hexagonal aluminum nitride (AlN) (P6₃mc), (0001) I1 intrinsic stacking fault, n = 2×10²⁰ cm⁻³
functional: HSE06 on r2SCAN geometries
remark: not checked against measurements
planar fault energy: 99.1 mJ/m²